Computed values

DD-RSH-CAM predicts that Pt substituting for Al in AlGaSb2 (P-4m2, #115) (chemically ordered alloy) has a d_min(Pt–Sb), q = 0 of 2.57 Å, a platinum displacement from the lattice site in the 0 charge state of 0.13 Å, a d_min(Pt–Sb), q = -1 of 2.56 Å, a platinum displacement from the lattice site in the -1 charge state of 0.07 Å, a d_min(Pt–Sb), q = -2 of 2.57 Å and a platinum displacement from the lattice site in the -2 charge state of 0.07 Å.